{"compound": "InGaZnO4 in a low-density amorphous state at 5.24 g/cm³", "system": "Ga atom (bonded to 4 O; 3.62 Å from the defect) at an O vacancy holding one H (charge -1; as H on metal; the missing O was bonded to 2 In, 1 Ga and 1 Zn; nearest metals Zn at 1.8 Å, Ga at 1.9 Å, In at 2.0 Å, In at 2.6 Å and In at 3.8 Å)", "method": "LAK on r²SCAN geometries", "remark": "such values missed their lab check; a learned potential made the glass; it may ionize in a larger cell; metals trap two of the electrons, and in HSE06 such forms are almost never as stable as charge +1", "⁷¹Ga quadrupolar coupling constant C_Q [MHz]": 32.4}